DFT results

Within PBEsol, a (11-20)-oriented Al2GaAs3 surface (P3m1, No. 156) (10.1 Å slab) is found to have a theoretical VBM–CBM gap of 0.68 eV. Within HSE03, a film, in (10-10) orientation, of CdSe (~11 Å thick, outermost Se replaced by Te) is found to have a theoretical VBM–CBM gap of 1.44 eV.